At the r²SCAN+rVV10 level, orthorhombic platinum silicide in Pnma, #62 shows an electronic density of states near the Fermi level (within about 0.4 eV) of 0.233 states/eV per atom.
According to MGGAC, the (100) surface of Ga3NAsSb in Imm2 (11.2 Å film) has an electronic density of states near the Fermi level (within about 0.2 eV) of 0.075 states/eV per atom.
At the r2SCAN level, a neutral Ti vacancy (8-fold site) in Ti2Ge in P4/nmm (24-atom cell) shows an average outward displacement of the defect's nearest neighbors of -0.090 Å and a max. displacement of host atoms of 0.247 Å.
According to PBEsol, neutral V_{Cu} (6-fold site) in Cu4Sc3Sn2 in P31m, #157 (27-atom simulation cell, with respect to the elemental phases) has a formation enthalpy of 1.56 eV.
According to PBEsol, As4MoNb in P2/m, #10 has a mean atomic volume of 17.1 Å³/atom.
According to r²SCAN+SOC, Sc_{Zr} in CuGaZr in F-43m, #216 (1-in-8 replacement) has an electronic density of states near the Fermi level (within about 0.4 eV) of 0.493 states/eV per atom.
At the HSE06 level, GaMgNO(100) in Pca21, #29 (5.6 Å thick film) shows a specific surface energy of 1.51 J m-2.
According to PBEsol+DMFT, NbTaW2 in Immm, #71 has a calculated bandgap energy of 0.00 eV.